With r2SCAN meta-GGA, we obtain for Re5Ga (Cmmm, #65) (-1.5% equibiaxial strain in (100)) a d_max from Re to its first coordination shell of 2.828 Å and a strain along the (100) plane normal of 1.694 %.